compound  case  method  remark  result
gaseous C7F8⁺  doublet, cation of: octafluorotoluene  ωB97X-D3(BJ)  -  minimum Hirshfeld charge on a single F atom -0.06 e; most positive Hirshfeld charge on a single F atom 0.04 e; minimum Hirshfeld charge on a single C atom -0.04 e; most positive Hirshfeld charge on a single C atom 0.26 e; lowest Hirshfeld spin population on a single F atom -0.02; max. Hirshfeld spin on any one F atom 0.07
substitutional Cl on one Si site 1.4 Å below the Si-terminated NiSi2(111) surface  optimized geometry has Cl off its nominal site  r²SCAN+rVV10 on rescaled rev-vdW-DF2 geometries  the same calculation in rev-vdW-DF2 missed its lab check on pure metals; metastable, as the impurity lies over 1 eV lower away from the site  incorporation energy of Cl in place of Si (Cl supplied by gaseous HCl minus ½ H2, displaced atom going to crystalline Si) 3.39 eV; E_seg (vs. equivalent site 4.6 Å deep, negative when this site is preferred) -0.09 eV